First-principles data

RPBE on r2SCAN+rVV10 geometries gives a short-circuited Pt(001)/PbTiO₃(001)/Pt(001) capacitor with a tetragonal P4mm film (17 cation planes thick, ending in PbO, fcc Pt strained to fit the film, abrupt single-domain model, with La in place of all the outermost cations at its top interface, polarized toward the top interface) (remark: not checked against measurements; carriers spilled into the film in r2SCAN+rVV10, so barriers and fields reflect a pinned band edge, not the interface) a change in electron barrier height at the top interface relative to the stoichiometric interface of -1.14 eV.

RPBE ΔSCF on r2SCAN+rVV10 geometries predicts that a surface Ru atom (bonded to 6 Al and 4 Ru, and to W and Cl of the adsorbate; 0.2 Å above the adsorbate-free surface's top heavy atom; one of 2 alike) beside reacted WCl5 (split into Cl3W (on Al and Ru) and 2 × Cl (on Al and Ru)) on bare RuAl(110) (coverage 1.00 per nm²) (remark: its lab check passed, but had no case like this; other products may be lower) has a Ru 3d5/2 core-level shift with respect to the substrate line of 0.77 eV.

transition-state theory on optB88-vdW//r2SCAN+rVV10 gives the reaction MoCl5 → MoCl4* + Cl* at a full inhibitor layer of butanal (bound by butanal → C4H7O* + ½ H2; 5.6 per nm²) on bare TiN(100) (1.78 nm² cell, gas at 10 Pa) (remark: not checked against measurements; each molecule is taken to wait as the bound ion; from a constrained structure, not a true saddle; other bonds change too; the adsorbed precursor is ionized, so this holds only at about one per cell; the inhibitors move aside, over an unknown barrier; the product can fall back, so it assumes a further step that takes 1 s; the top may be a constrained point on the way into the layer; with estimated vibrations) a log10 of the net rate per site in s⁻¹ at 250 °C, ignoring competing reactions of -7.3, a log10 of the net rate per site in s⁻¹ at 400 °C, ignoring competing reactions of -8.9 and a log10 of the net rate per site in s⁻¹ at 550 °C, ignoring competing reactions of -10.0.

RPBE-D3//r2SCAN+rVV10 predicts that SiCl4 adsorbed on bare rutile TiO2(110) (coverage 0.87 per nm², reacted: split into SiCl3 (on O and Ti) and Cl (on Ti), 1 Si-Cl bond opened) (remark: not checked against measurements; depends on the slab's thickness; other products may be lower) has a ΔE_ads, reactive, from the gas phase (exothermic < 0) of -1.71 eV.